Calculated properties

Co-Pd compound Co4Pd3 (space group Immm, orthorhombic), (100) facet, 6.5 Å film by DFT (PBEsol) → mean distance to the nearest neighbour 2.445 Å, distance between the film's outermost nuclei 5.438 Å, shortest distance between two atoms 2.333 Å
palladium copper antimonide Pd5Cu2Sb (space group I4/mmm, tetragonal), (100) facet, 8.1 Å film by DFT (r2SCAN) → mean distance to the nearest neighbour 2.592 Å, distance between the film's outermost nuclei 6.069 Å, shortest distance between two atoms 2.527 Å